Simulation summary

compound  case  functional  remark  result
Al(N(CH3)2)(Me-amd) adsorbed on Al/Co-terminated CoAl(110)  Me-amd: N,N'-dimethylacetamidinate  rev-vdW-DF2  -  shortest Al–Co bond length between adsorbate and surface 2.31 angstrom; shortest aluminum-aluminum bond from adsorbate to surface 2.81 angstrom; shortest N–Al bond length between adsorbate and surface 2.08 angstrom; maximum Al-N bond length within the adsorbate 1.95 angstrom; maximum C-N bond length within the adsorbate 1.48 angstrom; intramolecular Al–C bond length of the adsorbed species 2.35 angstrom
AlMe3 adsorbed on bare CoSi2(111), ending in a Si-Co-Si trilayer  non-dissociative adsorption, θ = 0.91 nm⁻²  r2SCAN+rVV10  at best metastable, as a reacted form is lower in r2SCAN+rVV10  shortest bond from adsorbate Al to surface Co 2.67 angstrom; shortest bond from adsorbate Al to surface Si 2.54 angstrom; shortest bond from adsorbate C to surface Co 2.14 angstrom; maximum change in Al–C bond length upon adsorption 0.254 angstrom; maximum change in C–H bond length upon adsorption 0.021 angstrom